r2SCAN+rVV10 gives a free-standing (011) slab of polar orthorhombic (Pca21) ZrO₂ with 8 cation layers (polar axis ∥ c, biaxial strain ε = -3%, uncapped) (remark: not checked against measurements; it may have no barrier to the lower form; only metastable) a ratio of mid-film to bulk polar displacement along the bulk polar direction of 64 %, a magnitude of the in-plane cation–anion polar displacement at the film center of 0.217 Å and a surface-normal component of the polar displacement at mid-thickness (cations vs. anions, toward the positive face) of 0.080 Å.

r2SCAN+rVV10 gives a substrate-free film of 6 cation layers cut parallel to (0001) from a wurtzite-type AlN crystal (P63mc) ((2×2) cell, NH₂⁻(ads) on the (+) face, H⁺(ads) on the (−) face, 1 of each per 33 Å²) (remark: not checked against measurements; without spin, though a triplet is lower in r2SCAN+rVV10; it may have no barrier to the lower form; only metastable) a ratio of mid-film to bulk polar displacement along the bulk polar direction of 82 %, a magnitude of the in-plane cation–anion polar displacement at the film center of 0.000 Å and a surface-normal component of the polar displacement at mid-thickness (cations vs. anions, toward the positive face) of 0.480 Å.

r2SCAN+rVV10 gives a substrate-free film of 6 cation layers cut parallel to (0001) from a wurtzite-type ZnO crystal (P63mc) (cell: 2×2, cell area: 36 Å², adsorbates per cell: 4 × (Cl⁻ on positive face + H⁺ on negative face)) (remark: not checked against measurements) a ratio of mid-film to bulk polar displacement along the bulk polar direction of 103 %, a magnitude of the in-plane cation–anion polar displacement at the film center of 0.000 Å and a surface-normal component of the polar displacement at mid-thickness (cations vs. anions, toward the positive face) of 0.641 Å.

r2SCAN+rVV10 gives a free-standing (101) slab of polar orthorhombic (Pca21) Hf₀.₅Zr₀.₅O₂ with 8 cation layers (spontaneous polarization along c, Hf and Zr on alternating atomic planes, 1 × 2 lateral cell, positive face gains and negative face loses 1 O²⁻ per 74 Å²) (remark: not checked against measurements) a ratio of mid-film to bulk polar displacement along the bulk polar direction of 112 %, a magnitude of the in-plane cation–anion polar displacement at the film center of 0.231 Å and a surface-normal component of the polar displacement at mid-thickness (cations vs. anions, toward the positive face) of 0.227 Å.

r2SCAN+rVV10 gives a substrate-free film of 6 cation layers cut parallel to (0001) from a wurtzite-type GaN crystal (P63mc) ((2×2) cell, NH₂⁻(ads) on the (+) face, H⁺(ads) on the (−) face, 4 of each per 35 Å²) (remark: not checked against measurements) a ratio of mid-film to bulk polar displacement along the bulk polar direction of 109 %, a magnitude of the in-plane cation–anion polar displacement at the film center of 0.000 Å and a surface-normal component of the polar displacement at mid-thickness (cations vs. anions, toward the positive face) of 0.699 Å.